First-principles data

With DFT-HSE06, we obtain for a neutral Sc monovacancy (site 1 of 2) in scandium(III) selenide (Sc₂Se₃) (C2/c) (30-atom supercell, Se-rich conditions) (remark: doubtful: it includes the strain energy of another functional's geometry) an E_form of 3.47 eV. With MACE-MPA-0 (machine-learned potential), we obtain for vanadium-site Ta (next to 4 Co, 6 Ga and 4 V) in V₃Co₂Ga₂ (R3̄m) (substituted fraction x = 1/12) a substitution energy E_sub of 0.62 eV. Calculations on InSb₂Te₄ (R3̄m) with MACE-MPA-0 (machine-learned potential) (remark: doubtful: it includes the strain energy of another functional's geometry) yield a formation enthalpy of -0.20 eV atom⁻¹. Calculations on Sc₂PdZn₅ (P2₁/m) with DFT-PBEsol yield an average DOS within approximately ±0.4 eV of the Fermi level of 0.458 states/eV per atom. With TM, we obtain for Cd-site Sc in cinnabar-type cadmium telluride (substituted fraction x = 1/12) a computed largest spacing between adjacent energy levels near the Fermi level of 0.774 eV. When undoped CdTe (phase not stated) is measured, the band gap is 1.44 eV (298 K, one of two phases listed, phase not identified). With DFT-r2SCAN, we obtain for the (112̄0) facet of SrAs (P6̄m2) (film thickness 9.6 Å) a specific surface energy of 0.83 J m-2. With rev-vdW-DF2, we obtain for the (1 1 0) facet of LiTlHgTe₂ (C2/m) (film thickness 8.6 Å) an ionization potential (IP) of 4.92 eV. Calculations on In5PAs4 (Imm2) with DFT-HSE06 yield a mean atomic volume of 27.8 Å^3/atom. Calculations on Pd substituting for Al in AlN (Fm-3m) (1 in 27) with DFT-PBEsol yield a substitution energy E_sub of 6.08 eV. Calculations on N-site O in Hf₄TiCN₄ (I4/m) (substituted fraction x = 1/16) with MACE-MPA-0 (machine-learned potential) yield a substitution energy E_sub of -1.44 eV. Calculations on the (112̄0) facet of TiAuAl (P6₃/mmc) (film thickness 8.8 Å) with DFT-r2SCAN yield a mean NN distance of 2.673 Å, a film thickness t from the outermost nuclear positions of 6.963 Å and a separation of the closest pair of atoms of 2.518 Å. Calculations on TiMo (Pm3̄m) with DFT-HSE06 yield a computed energy band gap of 0.00 eV.